We ran DFT-r2SCAN on monoclinic Ga2B2N2SbAs in Cm and found that its N(E) within ~0.4 eV of EF is 0.068 states/eV per atom, its frequency of the highest optical mode at Γ in the computed cell is 834.9 1/cm and its energy relative to the composition-weighted average of GaBNSb and GaBNAs in their P3m1 forms is 22.77 meV atom⁻¹.
When tetragonal Hf4RhAu in P4/mmm is calculated with DFT-r2SCAN, the N(E) within ~0.4 eV of EF is 0.562 states/eV per atom.